Simulation summary

1. β-carborundum, Rh dopant on a Si site (Rh_{Si}), 3C polytype, charge -1, spin 1, about Cs symmetry, nucleus: C with 3 Si at 1.84 to 1.87 Å and 1 Rh at 2.02 Å, 2.02 Å from the atom with the most spin, the higher in isotropic coupling's size of 2 such: PBEsol on HSE06 geometries (remark: the ground state is unsure) ¹³C Fermi contact term a 0.31 MHz, ¹³C anisotropic hyperfine parameter b (A∥ = a + 2b) 3.51 MHz, Voronoi spin population of the atom 0.089 electrons
2. cubic diamond (carbon), substitutional Au (Au_{C}), charge +2, spin 1/2, about C3v symmetry, nucleus: C with 3 C at 1.50 Å and 1 Au at 1.89 Å, with the most spin: DD-PBE0 on HSE06 geometries ¹³C Fermi contact term a 59.1 MHz, ¹³C anisotropic hyperfine parameter b (A∥ = a + 2b) 50.5 MHz, Voronoi spin population of the atom 0.398 electrons